Calculations on the band of the bend of CH bonded to two C and Ru (the 4th highest in wavenumber of 5 such; 4 modes per cell) at the reacting site after the step Si-H* + Ru(EtCp)(dmpd) → Si-Ru(EtCp)* + Hdmpd (dmpd = 2,4-dimethylpentadienyl) on dimerized Si(100) slab (2×1 reconstruction, one terminal H per dimer atom) (1.2 nm² per periodic cell) with GGA-PBEsol (remark: the product may have lower forms) yield a harmonic wavenumber (intensity-weighted mean) of 842 cm-1.

Calculations on the band of the O-H stretch of hydrogen-bonded OH bonded to Si (the higher in wavenumber of 2 such; one mode per cell) at the reacting site after the step O-H* + Hf(OiPr)4 → O-Hf(OiPr)3* + iPrOH on α-cristobalite SiO2(101) with 4.9 single silanols per nm² (1.6 nm² cell) with GGA-PBEsol (remark: such values missed their lab check in r2SCAN+rVV10; another conformer than in r2SCAN+rVV10; the product may have lower forms) yield a harmonic wavenumber of 3299 cm-1.

Calculations on the band of the rock of CH3 bonded to C (the higher in wavenumber of 2 such; one mode per cell) at the reacting site after the step Pt(MeCp)Me3 → Pt(MeCp)Me2* + Me* on Ru(0001) with a (2×2) O adlayer at quarter-monolayer coverage in hcp hollows (1.0 nm² per periodic cell) with r2SCAN+rVV10 (remark: such values missed their lab check in r2SCAN+rVV10; the product may have lower forms) yield a harmonic wavenumber of 1034 cm-1 and a harmonic wavenumber with D in place of H of 850 cm-1.

With GGA-PBEsol, we obtain for the band of the umbrella of CH3 bonded to Ir (one mode per cell) at the reacting site after the step Pt(MeCp)Me3 → Pt(MeCp)Me2* + Me* on Ir(111) (clean) (1.0 nm² per periodic cell) (remark: such values missed their lab check in r2SCAN+rVV10; other bonds also changed, which the equation doesn't show; the product may have lower forms) a harmonic wavenumber of 1138 cm-1.